DFT results

At the r2SCAN meta-GGA level, CoIr3 (space group I4/mmm, No. 139) shows a calculated VBM–CBM gap of 0.0 eV.

At the r2SCAN+SOC level, CoHf3SSeTi3 (space group P-6, No. 174) ((0001) plane strained biaxially by -0.8%) shows a calculated VBM–CBM gap of 0.0 eV.